Computed values

- Ar diffusion along the coincidence interface of Rh(111) with Al-terminated α-Al$_{2}$O$_{3}$(0001), matched at 3:1 surface cells, rotated by 30°, Al2O3 strained by -2.2% and -2.2%: GGA-PBEsol (remark: the same calculation in r2SCAN missed its lab check; an idealized interface; the cell's two interfaces act on each other across the thin layer) energy of the substitutional Ar above the most stable state of Ar there 1.19 eV, energy of the pair of substitutional Ar and a vacancy on Rh sites above the most stable state of Ar there 0.00 eV